Simulation summary

Within PBEsol, hexagonal BaPdO<sub>3</sub> (P6<sub>3</sub>mc, #186) is found to have a stiffness matrix element C44 of 11.89 GPa, a Γ-point frequency of the computational cell's topmost phonon branch of 601.5 cm⁻¹, an isotropic Poisson ratio (VRH) of 0.323, a longitudinal acoustic velocity (polycrystalline average) of 4.057 km s⁻¹, a polycrystalline transverse sound velocity of 2.075 km s⁻¹ and a Debye temperature from elastic wave velocities of 281.9 K.
Within r2SCAN, trigonal La<sub>3</sub>GeS<sub>2</sub> (P-3m1, #164) is found to have an intrinsic resistivity at 300 K of 50.3 micro-ohm cm.
Sn4Pb (I4/m) was studied in r2SCAN, where its atomic volume equals 28.2 Å³ per atom.
Within PBEsol, orthorhombic ZrHf<sub>2</sub>CN<sub>2</sub> (Imm2, #44) is found to have an atomic volume of 11.8 Å³ per atom.
Within PET-OMat-S (machine-learned potential), monoclinic BeZnTe<sub>2</sub> (Cm, #8) is found to have an atomic volume of 26.0 Å³ per atom.
tetragonal Hf<sub>2</sub>Ge (I4/mcm, #140) (under uniaxial strain of +1% in the [110] direction) was studied in PET-MAD-S 1.6 (machine-learned potential), where its total energy per atom referenced to zero strain equals 1.052 meV per atom and its uniaxial stress (tension positive) equals 1.823 GPa.
Within PBEsol, In3Al2P5 (I-4m2) is found to have an atomic volume of 23.2 Å³ per atom.
cubic perovskite BaNbO3 (Pm-3m) (at 15 GPa) was studied in PET-OMAD-S (machine-learned potential), where its G<sub>H</sub> equals 108.7 GPa, its polycrystalline Young's modulus (Hill) equals 284.1 GPa, its stiffness matrix element C11 equals 458.9 GPa, its stiffness matrix element C12 equals 138.6 GPa, its stiffness matrix element C44 equals 83.49 GPa and its isotropic Poisson ratio (VRH) equals 0.307.
Within AM05, tetragonal Mg<sub>4</sub>RhAg (P4/mmm, #123) is found to have a formation enthalpy of -0.25 eV per atom.
Within PET-OMat-S (machine-learned potential), tetragonal Cd<sub>2</sub>Zn<sub>3</sub>Se<sub>5</sub> (I-4m2, #119) is found to have an atomic volume of 26.0 Å³ per atom.
rhombohedral InAl<sub>4</sub>As<sub>4</sub>Sb (R3m, #160) was studied in HLE17, where its conduction-band effective mass equals 0.10 m₀.
Within r2SCAN, AlGeO3 (P-31m) (remark: without LO-TO splitting) is found to have a highest Γ-point phonon frequency of 822 cm⁻¹.